Crystal	Space group	System	Theory	Remark	Result
WSi2	I4/mmm	W on Si's site	PBEsol + dilute-defect thermodynamics with r²SCAN vibrations	not checked against measurements; may not be converged with the cell's size	log10 of the equilibrium defect concentration per lattice site at 400 °C in the stoichiometric crystal -32.2; log10 of the equilibrium defect site fraction (per lattice site) at 400 °C, 0.2 at.% Si excess -50.4; log10 of the equilibrium defect site fraction (per lattice site) at 400 °C, 0.2 at.% W excess -2.7
PdAl	P213	interstitial Al, in an open site, not as a dumbbell, lowest such form found	PBEsol + dilute-defect thermodynamics with r²SCAN vibrations	not checked against measurements	log10 of the equilibrium defect concentration per lattice site at 400 °C in the stoichiometric crystal -25.7; log10 of the equilibrium defect site fraction (per lattice site) at 400 °C, 0.2 at.% Al excess -21.5; log10 of the equilibrium defect site fraction (per lattice site) at 400 °C, 0.2 at.% Pd excess -29.8